Computed values

compound  space group  system  method  remark  result  observed
α-BeO  -  -  HSE06  -  theoretical least direct gap 9.57 eV  band gap 10.6 eV
TcLaNa$_{13}$KSi$_{4}$O$_{20}$  No. 1  -  r²SCAN  -  formation energy -2.3 eV per atom  -
Ti$_{7}$K$_{7}$SbTe$_{13}$  No. 146  -  r²SCAN  -  density 4.68 g/cm³; energy above competing phases 43 meV/atom; cohesive energy 3.52 eV/atom; states at Fermi level 0.21 per eV per atom  -
Cu$_{2}$SiO$_{4}$  No. 70  -  r²SCAN+U  -  shear modulus 62 GPa; Young's modulus 155 GPa  -
Ta$_{3}$YN$_{6}$  No. 14  -  r²SCAN  -  volume 12 Å³ per atom  -
WAlO$_{5}$  No. 129  -  r²SCAN+rVV10  the magnetic order is undecided  largest atomic moment 0.22 μB; magnetisation 0.13 T; size of the spin polarisation at Fermi level 99 %; lead of parallel spins over the best other order 2 meV per magnetic atom  -
FeTe  No. 119  -  r²SCAN  -  shear modulus 14 GPa; Young's modulus 37 GPa  -
Ru$_{5}$B$_{2}$  No. 194  -  r²SCAN  -  net magnetic moment 0.0 μB per atom  -
TiAlS$_{3}$  No. 8  -  r²SCAN+rVV10  the magnetic order is undecided  largest atomic moment 0.76 μB; magnetisation 0.03 T; size of the spin polarisation at Fermi level 21 %; lead of parallel spins over the best other order 0.0 meV per magnetic atom  -
Y$_{2}$SbO$_{5}$  No. 5  -  r²SCAN+rVV10  -  density 5.80 g/cm³; energy above competing phases 186 meV/atom; cohesive energy 6.17 eV/atom  -
GeV2S5  P-1  -  r²SCAN+rVV10  the magnetic order is undecided  net magnetic moment 0.2 μB per atom  -
Cu8Si  Fm-3m  along: 1 0 0  r²SCAN  -  ideal tensile strength along a cube axis 21.1 GPa; tensile strain at the peak stress 24 %  -
Mn$_{7}$V$_{2}$Nb$_{3}$  No. 160  -  r²SCAN  -  density 7.61 g/cm³; cohesive energy 4.28 eV/atom; states at Fermi level 0.832 per eV per atom  -
Cu$_{2}$Ca$_{2}$Te$_{3}$  No. 166  -  r²SCAN  -  formation energy -1.1 eV per atom  -
PtZnS$_{2}$  No. 164  -  r²SCAN+rVV10  -  net magnetic moment 0.0 μB per atom  -
Mn$_{6}$WNb  No. 156  -  r²SCAN  -  largest atomic moment 3.96 μB; magnetisation 0.00 T; size of the spin polarisation at Fermi level 0.00 %  -
YScVFe3  P63mc  -  r²SCAN  -  largest atomic moment 2.54 μB; magnetisation 0.30 T; size of the spin polarisation at Fermi level 25 %  -
Li$_{3}$FeO$_{6}$  No. 182  -  r²SCAN+U  -  formation energy -1.2 eV per atom  -
ordered AlSb$_{0.5}$As$_{0.5}$  No. 122  -  HSE06  -  theoretical least direct gap 1.84 eV  -
TaIr2  I41/amd  -  r²SCAN  -  volume 15 Å³ per atom  -
AlSi$_{3}$N$_{5}$  No. 6  -  r²SCAN  -  net magnetic moment 0.0 μB per atom  -
Co2NiPt  Cmcm  -  r²SCAN+DMFT at 600 K with a fixed double counting  -  magnetic ions' share of the states at the poorer edge of the gap by DMFT, taken as 0 if there is no gap or a wide band sets it 0.00 %  -
Ti$_{2}$BaO$_{4}$  No. 59  -  r²SCAN+U  -  largest atomic moment 0.66 μB; magnetisation 0.00 T; lead of parallel spins over the best other order -18 meV per magnetic atom  -
Co$_{2}$WNb  No. 160  -  r²SCAN  -  largest atomic moment 1.90 μB; magnetisation 0.02 T; size of the spin polarisation at Fermi level 1 %; lead of parallel spins over the best other order -5 meV per magnetic atom  -